low-cristobalite SiO2(101) carrying 4.9 single (Q³) SiOH groups per 100 Å², reaction O-H* + Ge2H6 → O-GeH3* + GeH4 (first ligand exchange; GeH3 = germyl), computational cell spanning 1.63 nm^2
functional: transition-state theory on HSE06-D3(BJ)//r2SCAN+rVV10 with a ωB97M-V cluster correction
remark: r2SCAN+rVV10 missed its lab check on barriers
log10 of the gas-surface reaction rate per available site (s⁻¹) at a reactant partial pressure of 1 Torr and 100 °C: -20.9
log10 of the gas-surface reaction rate per available site (s⁻¹) at a reactant partial pressure of 1 Torr and 200 °C: -16.3
log10 of the gas-surface reaction rate per available site (s⁻¹) at a reactant partial pressure of 1 Torr and 300 °C: -13.3
log10 of the gas-surface reaction rate per available site (s⁻¹) at a reactant partial pressure of 1 Torr and 400 °C: -11.1
log10 of the rate constant (s⁻¹) for reaction from the adsorbed state at 100 °C: -15.2
log10 of the rate constant (s⁻¹) for reaction from the adsorbed state at 200 °C: -9.6